Calculated properties

Crystal  System  Theory  Remark  Energy relative to the wurtzite film [meV per formula unit]
AlN with 6.25% cation-site Zr doping compensated by 2.08% cation-site vacancies in the layered-hexagonal (h-BN-type) phase, layers held planar  clamped to the wurtzite phase's (0001) plane at -3% biaxial strain, one quasi-random Al44Zr3N48 cell  r2SCAN  not checked against measurements  551.4